DFT results

Formula & Symmetry & Case & Functional & Result \\
\hline
La$_5$Pb$_3$C & P6$_3$/mcm & - & PBEsol & calculated density 8.256 g/cm^3; mean NN distance 3.028 Å; cell parameter a 9.530 Å; unit-cell parameter c 6.793 Å; mean C-site bond distance (CN = 8) 2.825 Å \\
γ-titanium monoaluminide & - & at 9 gigapascals & PET-OMAD-S (machine-learned potential) & V/N 14.7 Å³/atom \\
3R-copper(I) aluminate & - & - & RPBE & computed energy band gap 1.69 eV \\
ordered NiGe$_{0.5}$Si$_{0.5}$ & P2$_1$/c & - & PBE & cell parameter a 6.702 Å; length of lattice vector b 5.791 Å; unit-cell parameter c 5.354 Å; calculated density 6.972 g/cm^3; mean NN distance 2.320 Å; β (conventional cell) 90.04 degrees \\